Calculated properties

We ran DFT (r2SCAN) on Sr2SnO4 in Cmce and found that its Vzz at the Sr nucleus is -5.43 ×10²¹ V/m², its EFG asymmetry parameter η at the Sr site is 0.38, its magnitude of e²qQ/h at the Sr site is 40.0 MHz, its highest Sr NQR frequency is 6.59 MHz, its Vzz at the Sn nucleus is -7.30 ×10²¹ V/m² and its EFG asymmetry parameter η at the Sn site is 0.21. When Li₃CuZr₂S₆ (lithium copper zirconium sulfide) in C2/m is calculated with DFT (r2SCAN), the electron density-of-states effective mass is 1.0 mₑ, the electron effective density of states (Nc) at 300 K is 2.7e+19 cm⁻³, the energy offset of the second conduction band from the first is 0.47 eV, the effective mass of holes is 0.91 mₑ, the mh* (DOS) is 0.85 mₑ and the 300 K effective density of valence-band states NV is 2e+19 cm⁻³.